When Al$_{3}$In$_{2}$As$_{5}$(010) (Cm) (4.1 Å thick film) is calculated with mBEEF, the electron affinity (EA) is 3.69 eV.
When the neutral V$_{Sc}$ defect in Pt$_{5}$ScP (P4/mmm) (28-atom supercell) is calculated with r2SCAN-L, the D(E) averaged from about 0.4 eV below to about 0.4 eV above E$_{F}$ is 0.374 states/eV per atom.
We ran DFT (PBEsol) on CsVSSe2 (P-1) and found that its atomic volume is 28.0 A^3/atom.
When BaSn2Te3 (P-3m1) is calculated with optB88-vdW, the electron effective mass m* is 0.18 m_e.